Simulation summary

Mn3Cr2Se6 in P-3m1, trigonal was studied in r²SCAN+rVV10 (remark: the magnetic order is undecided), where its maximum local magnetic moment equals 4.34 μB, its magnetic polarization J equals 0.58 T and its ferromagnetic stabilization energy relative to the lowest competing magnetic order equals -37 meV per magnetic atom.

ThMg2 in I4/mmm, tetragonal was studied in r²SCAN, where its volumetric mass density equals 5.88 g/cc, its cohesive energy of the solid equals 3.10 eV/atom and its DOS at E_F equals 0.665 per eV per atom.

Within PBE, YTh2HO5 in P3m1, trigonal is found to have a formation energy of -3.3 eV/atom.

Within r²SCAN, K2NiP2 in Cmcm is found to have a shear modulus of 16 GPa and an E-modulus of 40 GPa.